aqueous cleavage of the Si-N bond of Si(NH2)2F-NHSiH3 (a cluster model of silicon nitride) by NH2OH (by its O), associative pathway, 3 additional explicit waters, etchant concentration 1 mol/L by ωB97M-V/SMD//B3LYP-D4 (remark: this method missed its lab check) -> G_rel of the 4th intermediate (adduct, 25 °C, separated reactants as reference) 8.8 kJ mol⁻¹, Gibbs energy of the fifth transition state relative to the separated reactants (Si-O forms, 25 °C) 39.1 kJ/mol, Gibbs energy change from the separated reactants to the fifth intermediate (adduct) at 25 °C -40.0 kJ mol⁻¹, Gibbs free energy of intermediate 6 (adduct) relative to the separated reactants at 25 °C 15.0 kJ mol⁻¹, free energy of the seventh intermediate, an adduct, with respect to the isolated reactants at 25 °C 4.6 kJ mol⁻¹, Gibbs energy of the eighth transition state relative to the separated reactants (Si-N breaks, 25 °C) 6.5 kJ/mol